We ran HSE06 + one-dimensional multiphonon theory on Ba on Hf's site next to Ta on Hf's site in monoclinic HfO2 in P21/c (net spin 0 μB at charge +1 and 1 μB at charge 0) (remark: one charge is never the lowest (negative U); the host also self-traps holes; from an extrapolated curve; such values missed their lab check badly, and real capture can be far faster) and found that its direct multiphonon hole capture cross-section at 300 K, charge state 0 is 3.3e-18 cm², its direct multiphonon hole capture cross-section at 150 K, charge state 0 is 2e-19 cm², its direct multiphonon hole capture cross-section at 450 K, charge state 0 is 1.2e-17 cm², its nonradiative hole capture coefficient at 300 K, direct multiphonon emission, for a centre initially in charge state 0 is 2.2e-11 cm³/s and its apparent activation energy Eσ for hole capture at charge 0, from the cross-section near 300 K is 0.10 eV.